According to PBE, the yttrium scandium aluminum nitride YScAl$_2$N$_4$ (No. 25) (-0.75% (100) biaxial strain) has a calculated E$_{gap}$ of 0.82 eV.